{"formula": "α-GdB₃O₆", "case": "at 600 K", "xc": "r2SCAN", "frequency below which heat is carried in 100 nm grains (50%) [cm-1]": 285, "frequency below which heat is carried in 100 nm grains (90%) [cm-1]": 868}